First-principles data

Li2BaW2O8 (P2_1/c, no. 14) | DFT-r2SCAN | formation enthalpy: -2.59 eV per atom